Computed values

* Ti4CoBi2 (space group I4/mcm): HSE06 (remark: doubtful: it includes the strain energy of another functional's geometry) E_form -0.3 eV per atom
* Cd₂HgSe₂Te(010) (space group Cm), film 8.8 angstroms in thickness: HSE06 surface energy γ 0.2 J/m2